Computed values

Si(100)-(2×1), with one H on each dimer atom, etch step (*Si)2(*SiH)Si(NH2) + HCl(g) → (*Si)2SiCl(NH2) + *SiH2 (HCl breaking the Si-Si dimer bond), 1.18 nm² cell / RPBE//r²SCAN+rVV10 (remark: r2SCAN+rVV10 missed its lab check on barriers; a higher saddle may lie on the way; a proton is already shared or passed in the adsorbed state) / energy barrier from the adsorbed reactants to the transition state: 1.27 eV
tantalum(III) nitride (TaN) in P-62m, No. 189, vacancy-assisted gallium migration, on Ta's site, paired with a vacancy of Ta / r2SCAN / QB(Ga, TS) from Bader charge analysis: 1.65 e / magnetic moment of Ga at the transition state: 0 μB / relaxation volume at the saddle point: -2.0 Å³ / shortest Ga–N separation in the transition-state geometry: 2.12 angstrom
GaN(10-10) (bare), band of the skeletal bend at N bonded to two C, Ga and Hf (mixed with the skeletal bend at Ga bonded to four N; one mode per cell) at the reacting site after the step Hf(NMe2)4 → Hf(NMe2)3* + NMe2*, 1.0 nm² cell / r²SCAN+rVV10 (remark: the product may have lower forms) / assigned motion's contribution to the vibrational band: 36 %
a single Zn adatom on bare ZrN(100) / rev-vdW-DF2 (remark: the same calculation in r2SCAN+rVV10 missed its lab check on metal adatoms; the program warned about an electronic state) / adatom binding energy relative to the free atom (negative = bound): -0.519 eV